Simulation summary

r²SCAN+rVV10+SOC gives Pt10MoTa5 in Immm (remark: doubtful: it includes the strain energy of another functional's geometry) an energy of mixing from Mo3Pt5 and Ta3Pt5 in the Cmmm structure of -60.57 meV/atom.